pyroxene-type BiGaO$_{3}$ by HSE => volume 14.0 Å³/atom
Ti$_{4}$Ir$_{2}$C$_{3}$ (space group No. 164) by r²SCAN => volume 11.8 Å³/atom
(0 0 1)-oriented InP$_{2}$O$_{2}$N$_{3}$ surface (space group No. 8) by r²SCAN (remark: perhaps lowered by a distortion) => surface energy 1.67 J/m2
(0 1 0)-oriented Sc$_{7}$ZrNiCuGe$_{6}$ surface (space group No. 2) by RPBE => adsorption energy of whole N2 in RPBE -0.94 eV
Sr3BeO4 (space group Pnma) by r²SCAN+rVV10 => volume 14.7 Å³/atom
V$_{3}$Mn$_{5}$Si$_{16}$ (space group No. 69) by r²SCAN => bulk modulus 197 GPa
Na3SbO (space group P-1), (001) surface by r²SCAN (remark: perhaps lowered by a distortion) => surface energy 0.42 J/m2
Cs$_{3}$Ba$_{2}$Ca$_{8}$Ge$_{4}$As$_{2}$ (space group No. 139) by r²SCAN+rVV10 => shear modulus 14 GPa, Young's modulus 33 GPa